Within r²SCAN-D4//ωB97X-D3(BJ), cleavage of the BCl₂–NH₂ bond in gas-phase BCl₂(NH₂) (remark: not checked against measurements) is found to have a D_0 of 5.45 eV. Within ωB97M-V//ωB97X-D3(BJ), the gas-phase dissociation RhCl3 → RhCl2 + Cl (remark: not checked against measurements; a ground state's spin is unsure) is found to have a D_0 of 1.94 eV. the gas-phase dissociation SnF(dmamp) → Sn(dmamp) + F (dmamp: 1-dimethylamino-2-methyl-2-propoxo) was studied in r²SCAN-D4//ωB97X-D3(BJ) (remark: not checked against measurements), where its D_0 equals 5.50 eV. the splitting of a free POI molecule into neutral PO and I fragments was studied in r²SCAN-D4//ωB97X-D3(BJ) (remark: not checked against measurements), where its D_0 equals 2.47 eV. Within r²SCAN-D4//ωB97X-D3(BJ), the gas-phase dissociation In(acac) → In + acac (acac: acetylacetonato) (remark: not checked against measurements) is found to have a D_0 of 3.87 eV. Within ωB97M-V//ωB97X-D3(BJ), the gas-phase dissociation GeMe3(dmae) → GeMe3 + dmae (dmae: 2-dimethylaminoethoxo) (remark: not checked against measurements) is found to have a D_0 of 4.01 eV. Within r²SCAN-D4//ωB97X-D3(BJ), the gas-phase dissociation HfCpCl3 → HfCl3 + Cp (remark: not checked against measurements) is found to have a D_0 of 4.31 eV. cleavage of the Ru(C₂H₄)(CO)–CO bond in gas-phase Ru(C₂H₄)(CO)₂ was studied in CCSD(T)//ωB97X-D3(BJ) (remark: not checked against measurements; a ground state's spin is unsure), where its D_0 equals 1.79 eV. Within B2GP-PLYP-D3(BJ)//ωB97X-D3(BJ), the splitting of a free SbOCl molecule into neutral SbO and Cl fragments (remark: not checked against measurements) is found to have a D_0 of 3.34 eV. cleavage of the WCl–OH bond in gas-phase WCl(OH) was studied in ωB97M-V//ωB97X-D3(BJ) (remark: not checked against measurements; a ground state's spin is unsure), where its D_0 equals 5.29 eV. Within PBE0-D3(BJ)//ωB97X-D3(BJ), the gas-phase dissociation SnH2(NMe3) → SnH(NMe3) + H (remark: not checked against measurements) is found to have a D_0 of 2.65 eV. Within B2GP-PLYP-D3(BJ)//ωB97X-D3(BJ), the gas-phase dissociation ZnMe(SiH3) → ZnMe + SiH3 (remark: not checked against measurements) is found to have a D_0 of 2.92 eV. Within B2GP-PLYP-D3(BJ)//ωB97X-D3(BJ), the gas-phase dissociation AlBrI → AlBr + I (remark: not checked against measurements) is found to have a D_0 of 1.64 eV. the gas-phase dissociation CH2=C=O → CO + CH2 (parent molecule: ketene) was studied in CCSD(T)//ωB97X-D3(BJ) (remark: not checked against measurements), where its D_0 equals 3.26 eV. the gas-phase dissociation Mg(OH)(OtBu) → Mg(OtBu) + OH was studied in ωB97M-V//ωB97X-D3(BJ) (remark: not checked against measurements), where its D_0 equals 4.68 eV. Within PBE0-D3(BJ)//ωB97X-D3(BJ), the gas-phase dissociation Si(OMe)(OEt) → Si(OMe) + OEt (remark: not checked against measurements; a structure keeps a stray imaginary mode) is found to have a D_0 of 4.50 eV. Within ωB97M-V//ωB97X-D3(BJ), the splitting of a free CF₃CN molecule into neutral CF₃C and N fragments (parent molecule: trifluoroacetonitrile) (remark: not checked against measurements) is found to have a D_0 of 9.23 eV. the gas-phase dissociation TeH(OMe) → TeH + OCH3 was studied in PBE0-D3(BJ)//ωB97X-D3(BJ) (remark: not checked against measurements), where its D_0 equals 1.86 eV. Within B2GP-PLYP-D3(BJ)//ωB97X-D3(BJ), the gas-phase dissociation Sn(NEtMe)2 → Sn(NEtMe) + NEtMe (remark: not checked against measurements) is found to have a D_0 of 2.60 eV. the gas-phase dissociation TaOCl → TaCl + O was studied in r²SCAN-D4//ωB97X-D3(BJ) (remark: not checked against measurements; a ground state's spin is unsure; lacks the spin-orbit correction), where its D_0 equals 8.64 eV. Within r²SCAN-D4//ωB97X-D3(BJ), gas-phase GaBr homolysis to Ga and Br (remark: not checked against measurements) is found to have a D_0 of 4.25 eV. the gas-phase dissociation NHCl → NCl + H was studied in ωB97M-V//ωB97X-D3(BJ) (remark: not checked against measurements), where its D_0 equals 3.31 eV. the gas-phase dissociation CoCl2(tmeda) → CoCl(tmeda) + Cl (tmeda: tetramethylethylenediamine) was studied in r²SCAN-D4//ωB97X-D3(BJ) (remark: not checked against measurements), where its D_0 equals 4.23 eV. the gas-phase dissociation Ru(acac)(CO) → Ru(acac) + CO (acac: acetylacetonato) was studied in r²SCAN-D4//ωB97X-D3(BJ) (remark: not checked against measurements; a ground state's spin is unsure), where its D_0 equals 2.90 eV.